Calculated properties

Ag2HfBr2Cl4 (C2/m) by HSE06+D3 => mean distance from Cl to its 3 nearest neighbours 2.700 Å, mean distance from Br to its 3 nearest neighbours 2.759 Å
Ca4Cl5F3 (Pm, No. 6) by r²SCAN => mean distance from Cl to its 3 nearest neighbours 2.820 Å
Sb4Se4I3Cl (Cm, No. 8) by r2SCAN+D3(BJ) => mean distance from Cl to its 3 nearest neighbours 2.884 Å, mean distance from I to its 3 nearest neighbours 3.171 Å
Y4Ge2BrCl3 (Cm) by r2SCAN+D3(BJ) => mean distance from Cl to its 3 nearest neighbours 2.814 Å, mean distance from Br to its 3 nearest neighbours 2.947 Å